We ran PBEsol on MgV2O6 in C2/m (+1.6% uniaxial strain along [100]) and found that its largest Mg–ligand distance in the first coordination shell is 2.186 Å and its average Poisson strain is -0.120 %.
When AgMg2GaSe4 in Pmn2_1, orthorhombic (+3.6% equibiaxial strain in (010)) is calculated with r2SCAN, the largest Mg–ligand distance in the first coordination shell is 2.629 Å and the out-of-plane strain ε⊥ for the (010) orientation is -3.709 %.
When ordered Mg0.5Cd0.5WO3 in Pmn2_1, orthorhombic (-3.6% equibiaxial strain in (010)) is calculated with PBEsol, the largest Mg–ligand distance in the first coordination shell is 2.520 Å and the out-of-plane strain ε⊥ for the (010) orientation is 4.263 %.
When Mg3CdN2I2 in Cmm2 (+0.8% uniaxial strain along [010]) is calculated with PBEsol, the largest Mg–ligand distance in the first coordination shell is 2.052 Å and the average Poisson strain is -0.203 %.
When ordered Mg0.25Zn0.75O in Cm, monoclinic (+1% [001] uniaxial strain) is calculated with PBE, the largest Mg–ligand distance in the first coordination shell is 1.998 Å and the average Poisson strain is -0.348 %.
We ran PBEsol on Mg10AlAs in Amm2, orthorhombic and found that its largest Mg–ligand distance in the first coordination shell is 3.272 Å.
We ran PBEsol on MgCd2SeTe2 in Cm, monoclinic (-1.5% [010] uniaxial strain) and found that its largest Mg–ligand distance in the first coordination shell is 2.792 Å and its average Poisson strain is 0.518 %.
We ran r2SCAN on NaMgF3 in Pnma, orthorhombic and found that its largest Mg–ligand distance in the first coordination shell is 1.981 Å.
When MgCoAu in Amm2 (at 10 GPa) is calculated with PBE, the largest Mg–ligand distance in the first coordination shell is 3.001 Å and the ΔV/V0 is -8.246 %.
We ran PBE on ordered Mg0.5Hg0.5F2 in Cmmm, orthorhombic (+0.8% equibiaxial strain in (100)) and found that its largest Mg–ligand distance in the first coordination shell is 2.084 Å and its out-of-plane strain ε⊥ for the (100) orientation is -0.458 %.
We ran PBEsol on ordered Mg0.75Cd0.25F2 in Cmmm, orthorhombic (+4.5% [100] uniaxial strain) and found that its largest Mg–ligand distance in the first coordination shell is 2.061 Å and its average Poisson strain is -0.810 %.
We ran PBEsol on ordered Mg0.25Cd0.5Zn0.25O in Pm, monoclinic (+1% [001] uniaxial strain) and found that its largest Mg–ligand distance in the first coordination shell is 1.996 Å and its average Poisson strain is -0.511 %.